Computed values

Q: What does transition-state theory on ωB97M-V//r2SCAN+rVV10 give for the reaction O-H* + HfCl4 → O-HfCl3* + HCl at a full inhibitor layer of HCOOH (bound by HCOOH + OH* → CHO2* + H2O; 4.1 per nm²), less one molecule per cell, on non-crystalline SiO2 with 4.1 surface OH groups per square nanometer (1.45 nm² supercell, gas pressure 10 Pa) (remark: not checked against measurements; one patch of a glass that a learned potential made; the slab has a lower form; with estimated vibrations)?
A: The Arrhenius activation energy at 250 °C, relative to the adsorbed state is 0.59 eV, the log10(k/s⁻¹) from the adsorbed state at 250 °C is 7.4, the log10 of the reverse rate constant in s⁻¹ at 250 °C is 9.8, the Arrhenius activation energy for desorption of the gaseous product at 250 °C is 0.31 eV, the decadic logarithm of the rate constant for release of the gaseous product from the surface in s⁻¹ at 250 °C is 12.6 and the log10 of the reaction probability per impingement at T = 250 °C is 0.0.